First-principles data

| Compound | Symmetry | System | Theory | V/N [Å³ per atom] |
|---|---|---|---|---|
| ZnHg₂Te₃ | C2 | under uniaxial strain of +0.5% in the [100] direction | PET-OMat-S+D3(BJ) (machine-learned potential) | 29 |